| Crystal | System | Method | Remark | Result |
|---|---|---|---|---|
| TiO2 (amorphous) | one He atom, at one cell's bottleneck, in a ring of 4 Ti and 4 O atoms, centred 1.87 Å from the nearest atom of the undisturbed glass, closest contact He to O 2.00 Å, at the transition state | r2SCAN+rVV10 | a learned potential made the glass | highest harmonic frequency of the guest (host atoms fixed) 790 1/cm; harmonic wavenumber ν̃ of the 2nd highest guest mode in a rigid glass matrix 710 1/cm |
| amorphous SiCN:H dielectric whose H atomic fraction is 21% (represented by Si46N32C26H28) | one HF molecule, at one cell's bottleneck, centred 1.75 Å from the nearest atom of the undisturbed glass, closest contact F to H 1.82 Å, at the transition state | r2SCAN+rVV10 | the glass is a bond-switching model; for the intact gas, which may also react with the glass; the gas reacts beyond the saddle; one of the path's saddles is unconfirmed, so the barrier may be too low | highest harmonic frequency of the guest (host atoms fixed) 3650 1/cm; harmonic wavenumber ν̃ of the 2nd highest guest mode in a rigid glass matrix 660 1/cm; 3rd highest harmonic eigenfrequency of the guest with the glass immobilised 310 1/cm; rigid-host harmonic frequency ω of guest mode 4 (in descending order of frequency) 260 1/cm; rigid-host harmonic frequency ω of guest mode 5 (in descending order of frequency) 100 1/cm |
| organosilicate glass (SiCOH) with 25% of its bridges as Si-CH2-Si (Si32C16O48H32 model) | one H2O molecule, at one cell's bottleneck, centred 1.75 Å from the nearest atom of the undisturbed glass, closest contact H to O 1.89 Å, at the transition state | r2SCAN+rVV10 | the glass is a bond-switching model | highest harmonic frequency of the guest (host atoms fixed) 3800 1/cm; harmonic wavenumber ν̃ of the 2nd highest guest mode in a rigid glass matrix 3680 1/cm; 3rd highest harmonic eigenfrequency of the guest with the glass immobilised 1640 1/cm; rigid-host harmonic frequency ω of guest mode 4 (in descending order of frequency) 520 1/cm; rigid-host harmonic frequency ω of guest mode 5 (in descending order of frequency) 340 1/cm; rigid-host harmonic frequency ω of guest mode 6 (in descending order of frequency) 250 1/cm |
| compacted amorphous SiO2 | one Ne atom, at one cell's lowest site, centred 3.02 Å from the nearest atom of the undisturbed glass, closest contacts Ne to O 3.03 Å and Ne to O 3.05 Å, at rest | r2SCAN+rVV10 | the glass is a bond-switching model | highest harmonic frequency of the guest (host atoms fixed) 70 1/cm; harmonic wavenumber ν̃ of the 2nd highest guest mode in a rigid glass matrix 50 1/cm; 3rd highest harmonic eigenfrequency of the guest with the glass immobilised 40 1/cm |
| Zr2Al2O7 (amorphous) | one He atom, at one cell's lowest site, centred 2.29 Å from the nearest atom of the undisturbed glass, closest contact He to O 2.38 Å, at rest | r2SCAN+rVV10 | a learned potential made the glass | highest harmonic frequency of the guest (host atoms fixed) 340 1/cm; harmonic wavenumber ν̃ of the 2nd highest guest mode in a rigid glass matrix 270 1/cm; 3rd highest harmonic eigenfrequency of the guest with the glass immobilised 240 1/cm |
| hydrogenated amorphous silicon nitride (SiN:H) with 20% H (modelled as Si44N62H26) | one NH3 molecule, at one cell's bottleneck, in a ring of 8 Si and 8 N atoms, centred 1.26 Å from the nearest atom of the undisturbed glass, closest contact H to N 1.48 Å, at the transition state | r2SCAN+rVV10 | the glass is a bond-switching model; for the intact gas, which may also react with the glass | rigid-host harmonic frequency ω of guest mode 7 (in descending order of frequency) 880 1/cm; rigid-host harmonic frequency ω of guest mode 8 (in descending order of frequency) 770 1/cm; rigid-host harmonic frequency ω of guest mode 9 (in descending order of frequency) 570 1/cm; rigid-host harmonic frequency ω of guest mode 10 (in descending order of frequency) 480 1/cm; rigid-host harmonic frequency ω of guest mode 11 (in descending order of frequency) 380 1/cm |
| P2O5-SiO2 glass with an atomic ratio Si:P of 8:1 (model composition Si32P4O74) | one triplet O2 molecule, at one cell's lowest site, centred 3.21 Å from the nearest atom of the undisturbed glass, closest contact O to O 3.22 Å, at rest | r2SCAN+rVV10 | the glass is a bond-switching model; the search can miss sites where the gas takes an electron or reacts | highest harmonic frequency of the guest (host atoms fixed) 1630 1/cm; harmonic wavenumber ν̃ of the 2nd highest guest mode in a rigid glass matrix 90 1/cm; 3rd highest harmonic eigenfrequency of the guest with the glass immobilised 70 1/cm; rigid-host harmonic frequency ω of guest mode 4 (in descending order of frequency) 60 1/cm; rigid-host harmonic frequency ω of guest mode 5 (in descending order of frequency) 50 1/cm; rigid-host harmonic frequency ω of guest mode 6 (in descending order of frequency) 40 1/cm |
| Si42C10O64 model of amorphous silicon oxycarbide containing 9 at.% carbon and no hydrogen | one HF molecule, at one cell's bottleneck, in a ring of 10 Si, 1 C and 9 O atoms, centred 2.41 Å from the nearest atom of the undisturbed glass, closest contact H to O 1.63 Å, at the transition state | r2SCAN+rVV10 | the glass is a bond-switching model; for the intact gas, which may also react with the glass; one of the path's saddles is unconfirmed, so the barrier may be too low | highest harmonic frequency of the guest (host atoms fixed) 3570 1/cm; harmonic wavenumber ν̃ of the 2nd highest guest mode in a rigid glass matrix 660 1/cm; 3rd highest harmonic eigenfrequency of the guest with the glass immobilised 640 1/cm; rigid-host harmonic frequency ω of guest mode 4 (in descending order of frequency) 280 1/cm; rigid-host harmonic frequency ω of guest mode 5 (in descending order of frequency) 170 1/cm |